Computed values

formula & system & theory & rise of the MoCl (at 155.69 fs) [Å] & rise of the MoCl (at 204.81 fs) [Å] & rise of the MoCl (at 276.26 fs) [Å] \\
\hline
molybdenum (110) (clean starting surface, added chlorine coverage 1.2 nm⁻²) & recoil ejection of MoCl from the surface, MoCl kicked as a unit along the outward surface normal, shared ligands included, bound by 10 Mo-Mo and 2 Cl-Mo bonds, Mo 1.92 Å below the topmost atom, 0.84 nm² supercell, T = 0 K, one 9.083 eV recoil trajectory & r2SCAN molecular dynamics & 3.54 & 4.01 & 4.52 \\